Within PBEsol on HSE06 geometries, an O vacancy (VO) in c-indium oxide (charge +1, spin 1/2, about C1 symmetry, nucleus: In with 5 O at 2.08 to 2.19 Å, with the most spin) (remark: probably depends on the cell's size) is found to have an e²Qq/h of ¹¹⁵In of -177 MHz and a spin-up minus spin-down electron count in the atom's Voronoi cell of 0.067 electrons.